amorphous SiO2 with 4.1 OH per nm², thiophene adsorbed, 1.45 nm² cell
functional: rev-vdW-DF2//r2SCAN+rVV10
remark: not checked against measurements; one patch of a glass that a learned potential made; the reference surface relaxed to a lower form; the slab has a lower form
E_ads of the molecule (negative = bound): -0.65 eV